{"formula": "orthorhombic titanium cobalt nickel silicide (TiCo2NiSi5)", "sg": "Imm2", "case": "neutral V_Ti defect, 36-atom cell, from the pure elements", "xc": "PBEsol", "defect formation energy [eV]": 2.92}
{"formula": "trigonal ordered Mg0.25Zn0.75O", "sg": "P3m1", "case": "neutral V_O defect (site 3 of 4), 32-atom cell, from the pure elements", "xc": "PBE+D3(BJ)", "remark": "doubtful: it includes the strain energy of another functional's geometry", "defect formation energy [eV]": 5.39}
{"formula": "HfSiO4", "sg": "Cmmm", "case": "neutral Si vacancy, 24-atom cell, from the pure elements", "xc": "PBEsol", "defect formation energy [eV]": 12.38}
{"formula": "monoclinic cadmium tin oxide (Cd2Sn3O8)", "sg": "C2/m", "case": "neutral V_Cd defect, 26-atom cell, from the pure elements", "xc": "PBE", "defect formation energy [eV]": 5.68}
{"formula": "cotunnite-type CaH2", "sg": "Pnma", "case": "neutral O interstitial, 48-atom cell, H-rich", "xc": "SevenNet-l3i5 (machine-learned potential)", "defect formation energy [eV]": -3.42}
{"formula": "Zr2InC MAX phase", "sg": "P63/mmc", "case": "neutral Zr vacancy, 32-atom cell, from the pure elements", "xc": "r2SCAN", "remark": "doubtful: it includes the strain energy of another functional's geometry", "defect formation energy [eV]": 5.42}
{"formula": "orthorhombic bismuth sulfoiodide (BiSI)", "sg": "Pnma", "case": "neutral V_I defect, 24-atom cell, from the pure elements", "xc": "AM05", "remark": "doubtful: it includes the strain energy of another functional's geometry", "defect formation energy [eV]": 1.80}
{"formula": "orthorhombic ordered Sn0.125Si0.375Ge0.5", "sg": "Amm2", "case": "neutral H_i defect, 32-atom cell, from the pure elements", "xc": "LDA", "remark": "doubtful: it includes the strain energy of another functional's geometry", "defect formation energy [eV]": 0.90}
{"formula": "C54 titanium disilicide", "sg": "Fddd", "case": "neutral V_Si defect, 36-atom cell, Si-rich", "xc": "SevenNet-0 (machine-learned potential)", "defect formation energy [eV]": 1.13}
{"formula": "ScAlN2", "sg": "R3m", "case": "neutral Al vacancy, 28-atom cell, from the pure elements", "xc": "LDA", "defect formation energy [eV]": 9.44}
{"formula": "monoclinic ordered BiSbS0.5Te2.5", "sg": "Cm", "case": "neutral Sb_i defect, 30-atom cell, from the pure elements", "xc": "rVV10", "defect formation energy [eV]": 2.34}
{"formula": "monoclinic ordered ZnGa0.5Al1.5O4", "sg": "Cm", "case": "neutral V_Zn defect (site 2 of 2), 28-atom cell, from the pure elements", "xc": "vdW-DF2", "remark": "doubtful: it includes the strain energy of another functional's geometry", "defect formation energy [eV]": 5.38}
{"formula": "Ti4Si3Ge", "sg": "P2/m", "case": "neutral Ti vacancy (site 2 of 5), 32-atom cell, from the pure elements", "xc": "PBE", "defect formation energy [eV]": 1.40}
{"formula": "orthorhombic Mg-Mo-Ga compound Mg14MoGa", "sg": "Amm2", "case": "neutral V_Mg defect (site 4 of 7), 32-atom cell, from the pure elements", "xc": "AM05", "remark": "doubtful: it includes the strain energy of another functional's geometry", "defect formation energy [eV]": 0.89}
{"formula": "GaAlN2", "sg": "Cm", "case": "neutral Ga vacancy (site 1 of 3), 36-atom cell, from the pure elements", "xc": "LDA", "remark": "doubtful: it includes the strain energy of another functional's geometry", "defect formation energy [eV]": 7.87}
{"formula": "cubic Ti-Mn-Co compound Ti2MnCo", "sg": "Fm-3m", "case": "neutral V_Ti defect, 32-atom cell, from the pure elements", "xc": "SevenNet-0 (machine-learned potential)", "defect formation energy [eV]": 2.88}
{"formula": "trigonal TiSn3S4Se4", "sg": "P3m1", "case": "neutral V_Se defect (site 3 of 4), 36-atom cell, from the pure elements", "xc": "PBE+D3(BJ)", "defect formation energy [eV]": 1.30}
{"formula": "cubic tin telluride", "case": "neutral V_Te defect, 32-atom cell, Te-rich", "xc": "SevenNet-0 (machine-learned potential)", "defect formation energy [eV]": 1.54}
{"formula": "rhombohedral titanium tantalum carbide (TiTaC2)", "sg": "R-3m", "case": "neutral N_i defect, 28-atom cell, from the pure elements", "xc": "PET-OMat-S (machine-learned potential)", "defect formation energy [eV]": 3.87}
{"formula": "trigonal Cd4Hg2S3Se3", "sg": "P3m1", "case": "neutral Se_S defect (next to 1 Cd and 3 Hg), 36-atom cell, from the pure elements", "xc": "PBE+D3(BJ)", "remark": "doubtful: it includes the strain energy of another functional's geometry", "defect formation energy [eV]": 0.18}
{"formula": "monoclinic ordered InP0.4As0.2Sb0.4", "sg": "Cm", "case": "neutral V_In defect (next to 1 As and 3 Sb), 30-atom cell, from the pure elements", "xc": "r2SCAN", "remark": "doubtful", "defect formation energy [eV]": 2.19}
{"formula": "tetragonal ordered Hf0.25Zr0.75O2", "sg": "P-4m2", "case": "neutral V_Zr defect (site 1 of 2), 48-atom cell, from the pure elements", "xc": "PBE", "defect formation energy [eV]": 15.90}
{"formula": "tetragonal Na-Ga compound NaGa4", "sg": "I4/mmm", "case": "neutral B_i defect, 25-atom cell, Ga-rich", "xc": "PBEsol", "remark": "doubtful", "defect formation energy [eV]": 2.91}
{"formula": "θ-alumina", "sg": "C2/m", "case": "neutral V_O defect (site 2 of 3), 30-atom cell, O-rich", "xc": "PBEsol", "defect formation energy [eV]": 6.32}
{"formula": "rhombohedral rhodium(III) oxide (Rh2O3)", "sg": "R-3c", "case": "neutral O_i defect, 40-atom cell, Rh-rich", "xc": "r2SCAN+rVV10", "remark": "doubtful: it includes the strain energy of another functional's geometry", "defect formation energy [eV]": 4.07}
{"formula": "tetragonal Fe-Pt-Ni compound Fe6PtNi", "sg": "P4/mmm", "case": "neutral V_Fe defect (next to 8 Fe), 32-atom cell, from the pure elements", "xc": "PBE", "defect formation energy [eV]": 1.62}
{"formula": "rhombohedral magnesium zinc oxide (Mg2Zn5O7)", "sg": "R3m", "case": "neutral V_Zn defect (site 1 of 5), 42-atom cell, from the pure elements", "xc": "PBE", "defect formation energy [eV]": 5.45}
{"formula": "monoclinic indium gallium aluminum nitride (InGaAl4N6)", "sg": "Cm", "case": "neutral V_Al defect (site 3 of 4), 24-atom cell, from the pure elements", "xc": "PBEsol", "defect formation energy [eV]": 9.29}
{"formula": "trigonal ordered TaMoS0.5Se3.5", "sg": "P3m1", "case": "neutral V_Mo defect (site 2 of 2), 36-atom cell, from the pure elements", "xc": "rVV10", "remark": "doubtful: it includes the strain energy of another functional's geometry", "defect formation energy [eV]": 4.71}
{"formula": "tetragonal ordered Mg0.5Zn0.5O", "sg": "P-4m2", "case": "neutral V_O defect, 32-atom cell, from the pure elements", "xc": "PBE", "remark": "doubtful: it includes the strain energy of another functional's geometry", "defect formation energy [eV]": 4.27}
{"formula": "hexagonal ordered Ge1.5Si1.5N4", "sg": "P-6", "case": "neutral Si_Ge defect, 28-atom cell, from the pure elements", "xc": "PBEsol", "defect formation energy [eV]": -2.43}
{"formula": "SiO2", "sg": "P1", "case": "neutral O vacancy (site 7 of 8), 24-atom cell, Si-rich", "xc": "PBE+D3(BJ)", "remark": "doubtful: it includes the strain energy of another functional's geometry", "defect formation energy [eV]": 1.34}